Simulation summary

With TM, we obtain for Mn2Rh3Sb (space group P-3m1) a total magnetic moment per atom of 1.62 Bohr magnetons per atom.
With revTPSS, we obtain for Ti3Nb3Pb2 (space group R32) a total magnetic moment per atom of 0.11 Bohr magnetons per atom.
Calculations on CrC2 (space group P6/mmm) with LDA (VWN) (remark: not the ground state) yield a total magnetic moment per atom of 0.00 Bohr magnetons per atom.
Calculations on ScMn2Al5 (space group I4/mmm) (+1.6% (001) biaxial strain) with SCAN yield a total magnetic moment per atom of 0.00 Bohr magnetons per atom.